The reaction Si2H6(g) → SiH3* + SiH3* (dissociative adsorption; the two halves go to neighbouring atoms of two dimers in one row) at whichever two nearby dimer atoms give the lowest path (bare Ge and bare Ge) on clean Si(001)-2x1, Ge top layer (2.36 nm² slab cell) was studied in r²SCAN+rVV10 (remark: not checked against measurements), where its adsorption energy before reaction (negative if bound) equals -0.57 eV, its E(product) − E(separated reactants) equals -1.77 eV and its reaction energy for the lowest-energy site found, from separated reactants to product equals -2.01 eV. Within HSE06-D3(BJ)//r²SCAN+rVV10, the reaction O-Zr(C5H5)(NMe2)2* + O3 → O-Zr(NMe2)2(C5H5O3)* (oxidant's insertion; following O-H* + ZrCp(NMe2)3 → O-Zr(C5H5)(NMe2)2* + HNMe2; the grafted Zr is bonded to one O of the surface) on hydroxylated α-cristobalite SiO2(101) with 4.9 single silanols per nm² (1.63 nm² slab cell) (remark: not checked against measurements; an electron probably moves on adsorption; the surface has already gained unpaired spins) is found to have an adsorption energy before reaction (negative if bound) of -0.77 eV. The reaction Cl(g) + H* → HCl(g) (abstraction by a radical) at a surface Si atom that is rebonded to a step on stepped Si(001)-2x1:H surface, SB steps, rebonded edge structure (4.73 nm² slab cell) was studied in rev-vdW-DF2//r²SCAN+rVV10 (remark: not checked against measurements; an electron probably moves on adsorption; the surface has already gained unpaired spins), where its adsorption energy before reaction (negative if bound) equals -1.94 eV. The reaction PH3(g) → PH2* + H* (dissociative adsorption) at the two atoms of one dimer (bare Si and bare Si) on bare Si(001)-(2×1) surface, biaxial strain +1.5% (2.44 nm² slab cell) was studied in r²SCAN+rVV10 (remark: not checked against measurements), where its adsorption energy before reaction (negative if bound) equals -1.30 eV and its E(product) − E(separated reactants) equals -2.42 eV. Within rev-vdW-DF2//r²SCAN+rVV10, the reaction BH3(g) → BH2* + H* (dissociative adsorption) at the two atoms of one dimer (bare Ge and bare Ge) on clean Ge(001)-2×1, strained by +1.5% in its plane (2.64 nm² cell) (remark: not checked against measurements) is found to have an adsorption energy before reaction (negative if bound) of -1.20 eV. The reaction Si2H6(g) → Si2H5* + H* (dissociative adsorption; Si2H5 goes to the C atom and H to the Si atom) at the two atoms of one dimer (bare Si and bare C) on clean Si(001) 2×1 (2.36 nm² slab cell) was studied in HSE06-D3(BJ)//r²SCAN+rVV10 (remark: not checked against measurements), where its adsorption energy before reaction (negative if bound) equals -0.68 eV and its E(product) − E(separated reactants) equals -2.75 eV. The ligand transfer O* + COF2 → O-COF* + F*, which hands F to a top Zn atom (originally bonded to 3 O) on unmodified (10-10) surface of B4-type (wurtzite) ZnO (lateral cell area of 1.34 nm²) was studied in r²SCAN+rVV10 (remark: not checked against measurements), where its adsorption energy before reaction (negative if bound) equals -1.49 eV and its energy of the product relative to the separated reactants equals -2.39 eV.